First-principles data

At the LDA level, the neutral point defect V_{Na} (next to 1 Bi, 10 Na and 3 Tl) in Na₆TlBi (R3̄m) (32 atoms/cell) shows a density of states within about 0.4 eV of the Fermi energy of 0.414 states/eV per atom.
According to GGA-PBEsol, the (112̄0) facet of L11 NiCu (7.4 Å slab) has a density of states within about 0.2 eV of the Fermi energy of 1.018 states/eV per atom, a degree of spin polarisation around EF of -62.87 % and a largest on-site spin moment of 0.573 Bohr magnetons.
At the r²SCAN level, the neutral point defect Ta_{Nb} (next to 6 N) in TaNb₂CN₂ (P3m1) (24 atoms/cell) shows a density of states within about 0.4 eV of the Fermi energy of 0.378 states/eV per atom.
At the B3LYP level, otavite (CdCO3) (R-3c) shows a calculated electronic band gap of 5.06 eV.
According to GGA-PBE, the (101̄0) facet of α-tantalum hemicarbide (P3̄m1) (5.4 Å slab) has an E_vac − EF of 3.70 eV.
According to vdW-DF-cx, K2BiPb3 (R-3m) (remark: doubtful: the k-mesh, or the interpolation on it, may be too coarse) has a formation energy from the elements of -0.29 eV/atom.
At the SCAN level, Sr3Ca5In2Bi2 (Fmm2) shows a density of states within about 0.4 eV of the Fermi energy of 0.598 states/eV per atom.
At the LDA level, the (112̄0) facet of Ga₂AsBi (P3m1) (6.5 Å slab) shows a specific surface energy of 0.49 J m⁻².